The (001) surface of Pd6NiIn5 (space group Immm) (19.4 Å film) was studied in HSE06 (remark: doubtful: it includes the strain energy of another functional's geometry), where its surface energy γ equals 0.8 J/m^2.